Calculated properties

transition-state theory on optB88-vdW//r2SCAN+rVV10 run on bare TiN(100), reaction Ru(PhEt)(Et-chd) → Ru(PhEt)* + Et-chd* (Ru(PhEt)(Et-chd) = (1-ethyl-1,4-cyclohexadiene)(ethylbenzene)ruthenium) at a full inhibitor layer of acetic acid (bound by AcOH → C2H3O2* + ½ H2; 5.6 per nm²), less one molecule per cell,, 1.78 nm² cell, gas at 10 Pa (remark: not checked against measurements; a by-product's leaving isn't counted; a spectator ligand has slipped on or left its metal; from a constrained structure, not a true saddle; with estimated vibrations) finished: log10 of the net turnover frequency in s⁻¹ at 150 °C, neglecting competing reactions = -23.4, log10 of the net turnover frequency in s⁻¹ at 250 °C, neglecting competing reactions = -19.0, log10 of the net turnover frequency in s⁻¹ at 350 °C, neglecting competing reactions = -16.2
transition-state theory on r2SCAN+rVV10 run on bare Ru(0001) surface, reaction SiMe2(nBu)(NMe2) → SiMe2(nBu)* + NMe2* (SiMe2(nBu)(NMe2) = butyl(dimethylamino)dimethylsilane), 1.01 nm² supercell, gas pressure 10 Pa (remark: this method missed its lab check on sticking probabilities; a lower path may exist; crowded by its periodic images; the product can fall back, so it assumes a further step that takes 1 s; with estimated vibrations) finished: log10 of the net turnover frequency in s⁻¹ at 150 °C, neglecting competing reactions = 0.2, log10 of the net turnover frequency in s⁻¹ at 250 °C, neglecting competing reactions = 2.4, log10 of the net turnover frequency in s⁻¹ at 350 °C, neglecting competing reactions = 2.6, log10 of the net turnover frequency in s⁻¹ at 450 °C, neglecting competing reactions = 0.4
transition-state theory on ωB97M-V//r2SCAN+rVV10 run on a-SiO2 slab with 4.1 surface OH per nm², reaction O-[C3H9Si]* + HfCp2Me2 → O-Hf(C5H5)2Me* + [C3H9Si]Me (HfCp2Me2 = bis(cyclopentadienyl)dimethylhafnium) at a full inhibitor layer of (dimethylamino)trimethylsilane (bound by SiMe3(NMe2) + H* → SiC3H9* + C2H7N; 2.8 per nm²), less one molecule per cell,, 1.45 nm² supercell, gas pressure 10 Pa (remark: not checked against measurements; an unconfirmed saddle; one patch of a glass that a learned potential made; the separated products may be too high; the slab has a lower form; with estimated vibrations) finished: log10 of the net turnover frequency in s⁻¹ at 150 °C, neglecting competing reactions = -18.4, log10 of the net turnover frequency in s⁻¹ at 250 °C, neglecting competing reactions = -15.4, log10 of the net turnover frequency in s⁻¹ at 350 °C, neglecting competing reactions = -13.3
transition-state theory on optB88-vdW//r2SCAN+rVV10 run on amorphous Si3N4 with surface densities of 4.3 NH2 and 4.3 NH per nm², reaction N-H* + MoO2Cl2 → N-MoO2Cl* + HCl at a full inhibitor layer of butanoic acid (bound by nPrCOOH + NH2* → C4H7O2* + NH3; 4.3 per nm²), 1.16 nm² supercell, gas pressure 10 Pa (remark: not checked against measurements; its edge-sharing tetrahedra may be unusually reactive; one patch of a glass that a learned potential made; the slab has a lower form; with estimated vibrations) finished: log10 of the net turnover frequency in s⁻¹ at 250 °C, neglecting competing reactions = -5.2, log10 of the net turnover frequency in s⁻¹ at 400 °C, neglecting competing reactions = -4.1, log10 of the net turnover frequency in s⁻¹ at 550 °C, neglecting competing reactions = -3.4